We ran PBEsol on HgPbS in P3m1 (remark: doubtful: the gap is so narrow that the bands may be crossed or inverted) and found that its calculated band gap is 0.08 eV. We ran mBEEF on Mg3ZnSe4 in R-3m (at 2.5 GPa) and found that its calculated band gap is 1.51 eV. We ran SG4 on Ga4P2AsSb in P3m1 (-2% uniaxial strain along [1-100]) and found that its calculated band gap is 0.00 eV. We ran HSE06 on AlPt2Ta in Pmm2 and found that its calculated band gap is 0.00 eV. When RhCuAl2 in P4/mmm is calculated with HSE03, the calculated band gap is 0.00 eV. When Ag2O2Zn in Ibam is calculated with evGW0@r²SCAN, the calculated band gap is 1.92 eV. We ran B3LYP+SOC on BaF3Fr in R3c and found that its calculated band gap is 7.30 eV. When InAlS2 in P-1 is calculated with SCAN+rVV10, the calculated band gap is 0.61 eV. We ran rev-vdW-DF2 on ScPtCd in I4mm and found that its calculated band gap is 0.00 eV. We ran HSE06 on Ti3Ir2PdAl3 in P-62m and found that its calculated band gap is 0.00 eV. We ran LDA on ordered Mg0.5Zn0.5SnAs2 in I-4 and found that its calculated band gap is 0.00 eV. When Cd7S2Se3Te2 in R3m is calculated with AM05 (remark: doubtful: the gap is so narrow that the bands may be crossed or inverted), the calculated band gap is 0.06 eV.